niobia (Nb2O5) in #139
functional: GGA-PBE
calculated smallest direct gap: 0.938 eV
experiment: Nb2O5 (orthorhombic, Pbam): band gap 3.5 eV

In2GaAlSb4 in #25, uniaxial strain ∥ [010]: -2%
functional: MACE-MPA-0 (machine-learned potential)
energy relative to the unstrained cell: 2.387 meV/atom
uniaxial stress, positive in tension: -1.171 GPa

In2GaAlS6 in P-6m2
functional: r²SCAN
volume: 20.9 Å³/atom

Cd2SeS in #115, uniaxial strain ∥ [100]: +2%
functional: PBE0@PBE
calculated band gap: 2.32 eV

YScTa2O8 in #3, uniaxial strain ∥ [010]: +1.6%
functional: GGA-PBEsol
remark: doubtful
hole mass (harmonic mean over directions): 3.040 m_e

Ge2ZrTiO8 in #3, +1.5% isotropic strain within the (001) plane
functional: GGA-PBE
mean electron mass: 1.94 m_e

lanthanum sesquiselenide (La2Se3) in #166
functional: PBE+D3(BJ)
calculated band gap: 1.84 eV
experiment: La2Se3 (I-43d): band gap 2.3 eV

rutile stannic oxide, +2% isotropic strain within the (110) plane
functional: r2SCAN+SOC
calculated band gap: 1.37 eV
experiment: unstrained SnO2 (rutile, P42/mnm): band gap 3.7 eV

HfZr3S8 in #65
functional: HSE
calculated band gap: 0.44 eV

half-Heusler TiNiSi
functional: GGA-PBEsol
mean electron mass: 0.86 m_e

GaAl3As4 in #6
functional: PET-OMAD-S (machine-learned potential)
volume: 22.9 Å³/atom

Y2Cl3 in C2/m
functional: AM05
hole mass (harmonic mean over directions): 3.083 m_e

MoSeTe in #160
functional: PET-OMat-S+D3(BJ) (machine-learned potential)
bulk modulus: 54 GPa

tin ditelluride (SnTe2) in #164
functional: rev-vdW-DF2
remark: without LO-TO splitting
top optical phonon: 133 cm-1

ReNbTe4 in P3m1
functional: DFT-LDA
remark: doubtful: it includes the strain energy of another functional's geometry
energy of formation: -0.06 eV/atom

KYHf2O6 in #225
functional: MACE-MPA-0 (machine-learned potential)
shear modulus (Hill average): 87.65 GPa
Young's modulus (Hill average): 223.2 GPa
elastic constant C11: 335.5 GPa
elastic constant C12: 78.04 GPa
elastic constant C44: 67.47 GPa
Poisson's ratio (Hill average): 0.273